SnTe2 (P63mc), -3% biaxial strain in the (0001) plane, other dimensions held by r2SCAN+rVV10 → calculated band gap 0.00 eV
Sr2Se3 (P-1) by r2SCAN meta-GGA → static dielectric constant 31.8
Cu6TaVTe8 (P-4m2) by GGA-PBEsol → electron effective mass 1.10 m_e
HfTaSi2C4 (P3m1) by PET-OMat-S (machine-learned potential) → elastic constant C44 31.36 GPa, Poisson's ratio (Hill average) 0.335, longitudinal speed of sound in a polycrystal 5.958 km/s, transverse speed of sound in a polycrystal 2.966 km/s, elastic Debye temperature 423.5 K
Ba2Bi2O7 (C2/m), ε_biax = -3.6% in the (010) plane by r2SCAN meta-GGA → volume 21.1 Å³/atom
Pb2ZrSnO6 (Pmm2), ε_biax = -1% in the (001) plane by HSE06 hybrid DFT → electron effective mass 0.35 m_e
Sr2VGeO6 (Fm-3m), under +1.5% shear between [001] and [110] by BLYP → magnetic moment 0.10 μB/atom
orthorhombic AgAlO2 by HSE06 hybrid DFT → onset of strong absorption (10 per μm) 5.005 eV, reflectance at 589 nm 9.359 %, refractive index at 589 nm 1.881, extinction coefficient at 589 nm 0.000, refractive index at 193 nm 2.103, extinction coefficient at 193 nm 0.479
MgBeSnPbAs4 (C2) by evGW0@r2SCAN (remark: doubtful) → calculated smallest direct gap 0.560 eV
CaIrO3 (P6322), at 4 gigapascals by GGA-PBEsol → density of states within about 0.2 eV of the Fermi level 0.526 states/eV per atom
hexagonal VB2, ε_biax = -1.6% in the (0001) plane by LAK → density of states within about 0.2 eV of the Fermi level 0.395 states/eV per atom, mean Fermi velocity 5.034 10⁵ m/s, energy relative to the unstrained cell 10.71 meV/atom, mean in-plane stress, positive in tension -13.09 GPa
RbIn2TiCl6 (R3) by PET-OMat-S (machine-learned potential) (remark: without LO-TO splitting) → highest zone-center phonon 262 cm-1
TaW6Ru (P4/mmm) by HSE06 hybrid DFT → density of states within about 0.2 eV of the Fermi level 0.524 states/eV per atom
Au3CuIn2 (P3m1) by r2SCAN meta-GGA → density of states within about 0.2 eV of the Fermi level 0.313 states/eV per atom
TaNiPt (C2/m), at 3 gigapascals by r2SCAN meta-GGA → volume 14.6 Å³/atom
UCoSn5 (P4/mmm) by HSE06 hybrid DFT → calculated band gap 0.00 eV
Ag8Zr (I4/mmm) by GGA-PBEsol → density of states within about 0.2 eV of the Fermi level 0.643 states/eV per atom
Pt3S3TeSe2 (Cm), +1.6% biaxial strain in the (001) plane by PET-OMat-S (machine-learned potential) (remark: doubtful: it relaxed to a cell whose proportions differ from the given one's by over 8%) → energy relative to the unstrained cell 2.514 meV/atom, mean in-plane stress, positive in tension 1.129 GPa
Cs2MnF5 (P4/mmm) by HSE06 hybrid DFT (remark: not the ground state) → largest spin moment on one atom 3.769 μB
Rb2Ag2TiSe4 (C222) by HSE06 hybrid DFT → formation energy -1.07 eV/atom
YMnCuSb2 (I-4m2) by GGA-PBEsol (remark: not the ground state) → magnetic moment 0.67 μB/atom
AgTlGeF6 (F-43m), on the lattice of NaTlGeF6 by GGA-PBEsol → shear modulus (Hill average) 8.24 GPa, Young's modulus (Hill average) 23.79 GPa, elastic constant C11 112.7 GPa, elastic constant C12 48.23 GPa, elastic constant C44 1.62 GPa
FePt4Ni4 (I4/mmm) by vdW-DF2 → magnetic moment 0.72 μB/atom
Zr2WC2 (P4/mbm) by vdW-DF3-opt1 → calculated band gap 0.00 eV